DFT results

scandium impurity at the CSL Σ7 (21-30)[0001] symmetric tilt boundary in close-packed hexagonal ruthenium, one solute atom per 0.61 nm²
functional: RPBE
remark: only its sign in r2SCAN was checked against measurements; the host has moments that may be an artifact
Rice-Wang change in the work of separation per solute atom (negative if embrittling) (solute left where the cleavage finds it): 0.14 eV

dimerized Ge(100) slab (2×1 reconstruction, one terminal H per dimer atom), band of the N-C stretch of CH3 bonded to N (mixed with the skeletal bend at Hf bonded to Ge and three N; N-C stretch of CH2 bonded to C and N; the higher in wavenumber of 2 such; one mode per cell) at the reacting site after the step Ge-H* + Hf(NEtMe)4 → Ge-Hf(NEtMe)3* + HNEtMe, 1.3 nm² cell
functional: r2SCAN+rVV10
remark: the product may have lower forms
mean length of the stretching bonds: 1.452 Å
Cartesian force constant between the bond's two atoms (along the bond): 19.4 eV/Å²
share of the named motion in the band: 24 %

NbSi2 (space group P6222), interstitial Si
functional: RPBE
remark: not checked against measurements
effective formation energy (stoichiometric crystal at 300 °C): 3.21 eV

Ta2C (space group P-3m1), neutral C vacancy, removed C referred to the pure element
functional: r²SCAN
remark: not checked against measurements
defect formation energy: 3.59 eV

wurtzite aluminium nitride (space group P63mc), nickel in an interstitial position (Ni_i), neutral, averaged over directions
functional: PBEsol (partly with r2SCAN force constants) + T-matrix and Boltzmann transport
remark: the same calculation in r2SCAN missed its lab check
threshold defect concentration (lowering the lattice thermal conductivity at 300 K by 10%): 4.4e+18 cm⁻³
threshold defect concentration (lowering the lattice thermal conductivity at 300 K by 50%): 7.2e+19 cm⁻³

hexagonal gallium mononitride, boron–nitrogen complex (B_Ga–N_i), charge +1, spin 1, about Cs symmetry, nucleus: Ga with 4 N at 1.96 to 2.03 Å, 3.37 Å from the atom with the most spin
functional: r2SCAN on HSE06 geometries
remark: the isotropic part lacks core polarization; in a test radical the isotropic part was over 25% off the all-electron value
isotropic ⁶⁹Ga hyperfine coupling a: -11.2 MHz
axial ⁶⁹Ga hyperfine coupling b (A∥ = a + 2b): 0.98 MHz

a shorted capacitor of polar (Pca21) Hf0.5Zr0.5O2 (001) between W(110) electrodes, 8 cation planes thick, ordered alloy, bcc W strained to fit the film, abrupt single-domain model, polarization counted from cubic fluorite, with 1 O added for each outermost cation at its top interface, polarized away from the top interface
functional: TASK on r2SCAN+rVV10 geometries
remark: not checked against measurements
out-of-plane electric field in the film (negative if it opposes the polarization): -1.6 MV/cm

the reaction Ni(cyclo[C(CHCH3)CHCHCHCH])* → Ni* + cyclo[C(CHCH3)CHCHCHCH]* on Si-terminated NiSi2(111)
functional: harmonic transition-state theory on RPBE//rev-vdW-DF2
remark: a bond is so stretched that an adsorbate may be little more than its pieces
log10 of the forward rate constant in s⁻¹ (200 °C): 11.6
log10 of the forward rate constant in s⁻¹ (300 °C): 11.7
log10 of the forward rate constant in s⁻¹ (400 °C): 11.8

IrCl(CO)2···SiH2Cl2 precursor complex on the gas-phase oxidative-addition pathway to Ir(SiH2Cl)Cl2(CO)2, singlet
functional: PBE0-D3(BJ)//ωB97X-D3(BJ)
remark: not checked against measurements
enthalpy at 298 K relative to the separated reactants: -68.0 kJ/mol

atomic N adsorbed on bare InP(110), coverage 0.68 per nm²
functional: r2SCAN+rVV10
remark: a bond of the surface opens
deformation energy of the surface: 1.42 eV
interaction energy of the deformed adsorbate and surface: -4.69 eV
nonlocal dispersion term of the adsorption energy: -0.06 eV
zero-point energy change on adsorption: 0.09 eV
highest harmonic wavenumber of the adsorbate: 933 cm-1

one F atom replacing one O atom in amorphous Ga-Zn oxide (Ga:Zn atomic ratio 1:2), at an O site originally bonded to Zn at 1.90 Å, Zn at 1.92 Å, Zn at 1.95 Å, Zn at 2.04 Å
functional: HSE06 (relaxed in HSE06)
remark: a learned potential made the glass; not checked against measurements; one site in one model; the ion has left its site, so it's more like an interstitial near a neutral vacancy
transition level below conduction band (+1/-1): -0.31 eV

Al(CH3)2Cl2* dissociation into Al(CH3)Cl2* and CH3* on the Al-terminated θ-CuAl2(001) surface
functional: harmonic transition-state theory on RPBE//rev-vdW-DF2
log10 of the forward rate constant in s⁻¹ (200 °C): 5.2
log10 of the forward rate constant in s⁻¹ (300 °C): 6.4
log10 of the forward rate constant in s⁻¹ (400 °C): 7.2
log10 of the backward rate constant in s⁻¹ (300 °C, per site at unit coverages): 2.8

CH3O adsorbed on the Ni/Si termination of NiSi(111)
functional: optB88-vdW//rev-vdW-DF2
remark: the same calculation in rev-vdW-DF2 missed its lab check
formation energy (against CH4(g), H2O(g) and H2(g)): -0.48 eV

excess Be atom in non-crystalline Si3N4, charge +1, Fermi level at mid-gap, mean over cells' lowest sites
functional: DD-PBE0 on r2SCAN geometries
remark: not checked against measurements; a learned potential made the glass; the guest binds to a flaw of the glass in some cells; charge or spin leaves the guest in some cells
solution energy (against a free Be atom): -4.12 eV

amorphous phase of In-Ga-Zn-O with 4:2:3 cation stoichiometry, O atom (bonded to 1 In, 1 Ga and 1 Zn; 3.68 Å from the defect) at an O vacancy (charge +2; the missing O was bonded to 2 In and 2 Zn; nearest metals Zn at 2.3 Å, In at 2.5 Å, Zn at 2.6 Å, In at 3.1 Å and In at 3.3 Å)
functional: r²SCAN
remark: not checked against measurements; a learned potential made the glass; without the cell's charged background, about 0.2 eV higher per unit of positive charge; with the core hole its sign may differ
initial-state O 1s binding-energy shift (relative to its element's mean in the defect-free film): 0.28 eV
initial-state O 1s binding-energy shift (relative to the same atom without the defect): 0.25 eV

conversion of adsorbed CH3CN and adsorbed oxygen into adsorbed CH2CN and adsorbed OH on Ni(111)
functional: r2SCAN+rVV10//rev-vdW-DF2
remark: not checked against measurements
reaction energy (each species adsorbed separately): 0.37 eV